compound, symmetry, case, lab value, theory, remark, result
C1 Ge1 V2, "P6₃/mmc, #194", -, -, r²SCAN, -, magnetic moment 0.0 μB/atom
Rb4KTlCd2Ga2Se8, P1, -, -, HSE, -, volume 33 Å³/atom
ordered Mg₀.₅Cd₀.₅O, "R-3m, #166", -, -, G0W0 from r²SCAN (with r²SCAN's spin-orbit coupling added), -, calculated least direct gap by G0W0 with spin-orbit coupling 3.95 eV; calculated excess of the least direct gap over the band gap by G0W0 with spin-orbit coupling 0.55 eV
Be1 Cs4 Sn2 Te8 Zn1, "P4₂/nnm, #134", -, -, r²SCAN+rVV10, -, bulk modulus 20 GPa
Bi4 O11 Sr1 Ta2 Te1, "Pmc2₁, #26", -, -, "Meep, on r²SCAN with the gap of HSE06", -, wire-grid extinction ratio at 248 nm 45.2 dB; wire-grid transmittance at 248 nm 42 %
Mn3FeSi4, R3, (11-20) surface, -, r²SCAN, -, surface energy 1.8 J/m2
ordered Mg₀.₂₅Zn₀.₇₅O, "Pm-3m, #221", -, -, r²SCAN, -, static dielectric constant 20
Te4S, C2, (310) surface, -, r²SCAN+rVV10, -, surface energy 0.3 J/m2
NaCu3S2, R-3m, -, -, DD-r²SCANH with spin-orbit coupling, -, excess of the least direct gap over the band gap by DD-r2SCANH 0.26 eV
BaTaO3, Pm-3m, -, -, r²SCAN, -, least plasma energy over polarisations 4.87 eV; ratio of the second-greatest to the greatest of the three principal plasma energies 1; share of sunlight that a flat surface absorbs 38 %; transmittance of daylight through a film 10 nm thick 85 %; plasmonic quality −ε1/ε2 at 633 nm 1.86; reflectance at 633 nm 61 %
Ba1 Pb1, "Cmcm, #63", -, -, linear response in r²SCAN, -, electron-phonon coupling λ in r2SCAN 0.18
Hf1 Nb4 Ti2 (01-15), "R-3m, #166", -, -, r²SCAN, -, surface energy 2.1 J/m2
Al3 Ba1, "P6₃/mmc, #194", -, -, r²SCAN, -, ratio of the second-greatest to the greatest of the three principal plasma energies 0.37; share of sunlight that a flat surface absorbs 44 %; transmittance of daylight through a film 10 nm thick 26 %; plasmonic quality −ε1/ε2 at 350 nm 0.40; reflectance at 350 nm 57 %; contrast of the reflectance between polarisations at 350 nm 15 points
C3 Mo2 Ti1, "P6₃/mmc, #194", -, -, r²SCAN, -, shear modulus 229 GPa; Young's modulus 559 GPa
Cr1 Cu1 Pb1 S3, "Pnma, #62", -, -, r²SCAN+rVV10, -, density 6.19 g/cm³; cohesive energy 4.07 eV/atom
As1 Ba1 Ge1 Sb1 Sn1, "Pmm2, #25", -, -, Boltzmann equation in r²SCAN, without scattering by electrons, ratio of the best direction's lattice thermal conductivity to the worst's at 300 K by the Boltzmann equation in r2SCAN 1.38; lattice thermal conductivity in its worst direction at 300 K by the Boltzmann equation in r2SCAN 0.54 W/(m K); mean lattice thermal conductivity at 300 K by the Boltzmann equation in r2SCAN 0.65 W/(m K)
tristrontium aluminate (Sr₃Al₂O₆), "R3c, #161", (02-21) face, -, r²SCAN, may be polar, surface energy 1.3 J/m2
Ge1 Pa1 Tc1, "Pnma, #62", -, -, GGA-PBEsol, -, magnetic moment 0.0 μB/atom
Ti5Si3, P63/mcm, -, "formation enthalpy -579 kJ/mol, or -0.75 eV/atom (hexagonal)", r²SCAN, -, formation energy -0.8 eV/atom
Mg9 Ni8 O18, "P321, #150", -, -, r²SCAN+U, -, volume 9 Å³/atom
Br1 F1 Ge1, "Pna2₁, #33", -, -, "r²SCAN, of the electrons alone, at long wavelengths", -, birefringence 0.100; refractive index 1.893
Tl2HgS4, I-4, "wavelength: 940, thickness: 800, diameter: 10, bias: 2.8, gap: HSE06, bands: hse06, shift: -0.25", -, "HSE06, with r²SCAN's spin-orbit correction and a shift set by hand", with an input set by hand, calculated band gap in the photodiode 0.88 eV
Ba3 Mo1 N3, "P6₃/m, #176", species: O2, -, r²SCAN, -, energy given off on taking up O2 11.16 eV per molecule; mass that the first step takes up as O2 1.1 %
Os2B, P63/mmc, -, -, GGA-PBEsol, -, formation energy 0.0 eV/atom